[HSE06] beta-SiB3(010) slab, outermost layer a half-occupied layer of Si, subsurface Si, from the bulk band edges: electron affinity = 3.88 eV
[r²SCAN+rVV10] MgInBr3(101) slab (space group Pnma, No. 62), outermost layer In, subsurface Br, In, 2 Br and Mg, from the bulk band edges: electron affinity = 2.89 eV
[r2SCAN] Ca5Ge3O11 (space group P-1), (001) surface, ending in half a plane of Ca over O, from the bulk band edges: electron affinity = -0.09 eV
[HSE06] CsOH·2H2O(110) slab (space group Pca21, No. 29), outermost layer 2 H (out of OH2), subsurface O2H2 (out of O2H4), a half-occupied layer of H, 2 H (out of O2H4), O (out of OH2) and OH, from the bulk band edges: electron affinity = 0.35 eV